DFT results

Pr3HfAs2F7 [R3m, No. 160]
functional: DFT (r2SCAN)
remark: without LO-TO splitting
ω_max(Γ): 475 1/cm